Simulation summary

Task: estimate the vdW-DF result for Hf3SiO8 in I-42m (remark: doubtful).
Answer: electron effective mass 1.62 electron masses

Q: What does HSE06 hybrid DFT give for In3Al2PSb4 in No. 5?
A: The electron effective mass is 0.07 electron masses.

Task: estimate the HSE06 hybrid DFT result for CuBSSe in No. 9 (at p = 12 GPa).
Answer: electron effective mass 0.37 electron masses

Task: estimate the r2SCAN meta-GGA result for Au2HgSiS3Se in No. 8.
Answer: electron effective mass 0.40 electron masses

Task: estimate the r2SCAN meta-GGA result for K2Rb2TeSe in Imma.
Answer: electron effective mass 0.32 electron masses

Q: What does r2SCAN+D3(BJ)-ATM give for Rb2Li4UO6 in No. 164 (remark: doubtful)?
A: The electron effective mass is 8.36 electron masses.

Task: estimate the r2SCAN meta-GGA result for CaLa2PbO6 in No. 148.
Answer: electron effective mass 0.71 electron masses

Q: What does r2SCAN+SOC give for SnHg3S4 in No. 215?
A: The electron effective mass is 0.31 electron masses.